DFT results

r²SCAN+rVV10 gives W substituting for Sn (5-fold site) in ZrSnS3Se [P1] (1 in 4) a substitution energy of 0.07 eV.
AM05 gives a Bi<sub>Te</sub> center (4-fold site) in monoclinic InGaSTe [Pm, No. 6] (1 of 8 replaced) (remark: doubtful: it includes the strain energy of another functional's geometry) a substitution energy of 1.22 eV.
BLYP predicts that a Ta<sub>Y</sub> center in tetragonal Y<sub>2</sub>RuAgC [P4/mmm, No. 123] (1 of 12 replaced) (remark: doubtful: it includes the strain energy of another functional's geometry) has a substitution energy of 2.06 eV.
DFT (PBEsol) predicts that a Tl<sub>Ga</sub> center in Ti<sub>2</sub>GaC MAX phase (1 of 8 replaced) has a substitution energy of 0.77 eV.
AM05 predicts that Ga substituting for Co (site 1 of 2) in Sc4FeCo3 [I4/mmm] (1 in 12) (remark: doubtful: it includes the strain energy of another functional's geometry) has a substitution energy of -0.38 eV.
HSE06 hybrid DFT predicts that a Sr<sub>Ca</sub> center (14-fold site) in orthorhombic Ca<sub>5</sub>MgGa<sub>2</sub> [Fmmm, No. 69] (1 of 20 replaced) has a substitution energy of 0.21 eV.
DFT (PBEsol) predicts that a Ce<sub>Ta</sub> center in B-tantalum pentoxide (1 of 12 replaced) has a substitution energy of 1.91 eV.
DFT (PBEsol) predicts that a S<sub>Se</sub> center (site 2 of 4) in triclinic TlSbSe<sub>2</sub> [P1, No. 1] (1 of 24 replaced) has a substitution energy of -0.01 eV.
r2SCAN meta-GGA gives Sn substituting for Ga in Fe3Ga2 [R-3m] (1 in 14) (remark: doubtful: the reference from which the result counts may be unsound) a substitution energy of 0.91 eV.
r2SCAN meta-GGA gives a Mo<sub>Mn</sub> center in tetragonal MnFe<sub>2</sub>Cd [P4/mmm, No. 123] (1 of 8 replaced) a substitution energy of 1.05 eV.
r²SCAN+D3(BJ) predicts that As substituting for Se (next to 2 Hg and 2 Zn) in CdHg2Zn2Se5 [F222] (1 in 15) has a substitution energy of 1.68 eV.
HSE06 hybrid DFT predicts that a Ti<sub>Mg</sub> center in tetragonal magnesium acetylide [P4<sub>2</sub>/mnm, No. 136] (1 of 16 replaced) has a substitution energy of -0.27 eV.
HSE06+D3(BJ) predicts that Hf substituting for Ta in 1T-TaS2 [P-3m1] (1 in 9) has a substitution energy of -1.52 eV.
r²SCAN+SOC predicts that a Zr<sub>Th</sub> center (8-fold site) in hexagonal Th<sub>5</sub>Pb<sub>3</sub> [P6<sub>3</sub>/mcm, No. 193] (1 of 20 replaced) (remark: doubtful: it includes the strain energy of another functional's geometry) has a substitution energy of 0.19 eV.
HSE06 hybrid DFT predicts that a Ni<sub>Au</sub> center in hexagonal NbAu<sub>2</sub> [P6/mmm, No. 191] (1 of 18 replaced) has a substitution energy of -0.16 eV.
r2SCAN meta-GGA gives a Ru<sub>Fe</sub> center in cubic Be<sub>4</sub>FeSi [F-43m, No. 216] (1 of 8 replaced) a substitution energy of -1.20 eV.